First-principles data

At the r2SCAN+rVV10 level, I4/mmm Mn3Ga(112) on a Pnma iron monoboride (001) substrate shows a work of separation of 3.69 J/m², a shortest distance across of 2.04 Å and a contact potential of -0.03 eV.
According to r2SCAN+rVV10, P-3m1 platinum ditelluride (0001) on a P6_3/mmc ruthenium(0001) substrate has a work of separation of 2.11 J/m², a shortest distance across of 2.57 Å and a contact potential of -0.66 eV.
According to r2SCAN+rVV10, P6_3/mmc Pm(0001) on a F-43m silicon carbide (110) substrate (remark: this method failed a lab check: work of separation) has a work of separation of 3.36 J/m².
At the r2SCAN+rVV10 level, P6/mmm BaAg5(10-10) on a R-3m potassium lanthanum sulfide (10-14) substrate (remark: this method failed a lab check: work of separation) shows a work of separation of 0.74 J/m².
At the r2SCAN+rVV10 level, P6_3/mmc strontium(10-10) on an I4/mmm Ba2ZrO4(001) substrate (remark: this method failed a lab check: work of separation) shows a work of separation of 0.70 J/m².
According to r2SCAN+rVV10, Immm Ti3B4(001) on a Cmcm BaPdS2(110) substrate (remark: this method failed a lab check: work of separation) has a work of separation of 2.75 J/m².
According to r2SCAN+rVV10, P2_13 PtAl(110) on a P6_3mc cadmium selenide (11-20) substrate (remark: this method failed a lab check: work of separation) has a work of separation of 1.18 J/m².
According to r2SCAN+rVV10, Cmce BaSiN2(010) on a F-43m gallium nitride (110) substrate has a work of separation of 1.05 J/m², a shortest distance across of 2.26 Å and an interface dipole of -4.30 eV.
According to r2SCAN+rVV10, Pm-3m cesium lead bromide (110) on a R-3m boron subphosphide (10-11) substrate has a work of separation of 1.24 J/m², a shortest distance across of 2.04 Å and an interface dipole of -1.82 eV.
At the r2SCAN+rVV10 level, I41/amd Sn(100) on P-4m2 AlInP2(100) [zincblende (110)] (remark: this method failed a lab check: work of separation) shows a work of separation of 0.81 J/m².
At the r2SCAN+rVV10 level, Pbca hafnium oxide (010) on a Pcca BiGaO3(001) substrate shows a work of separation of 2.03 J/m², a shortest distance across of 1.95 Å and an interface dipole of -0.49 eV.
According to r2SCAN+rVV10, Cu(001) on B-ended TaB2(0001) (aluminium diboride structure) has a work of separation of 3.34 J/m², a work of adhesion (at most twice the metal's surface energy) of 3.34 J/m², a contact angle of 49 degrees and a spacing of 1.89 Å.